When CaAgInF$_6$ (No. 102) is calculated with HSE06, the optical permittivity ε$_{opt}$ is 2.18, the n is 1.48, the Δn is 0.028, the reflectance R (hν < E$_g$) is 0.037 and the clamped-ion polarisability is 9.58 Å³ per formula unit. When CdBeTe2 (Pna21) is calculated with HSE06, the optical permittivity ε$_{opt}$ is 7.03, the n is 2.65, the Δn is 0.062, the reflectance R (hν < E$_g$) is 0.205 and the clamped-ion polarisability is 17.7 Å³ per formula unit.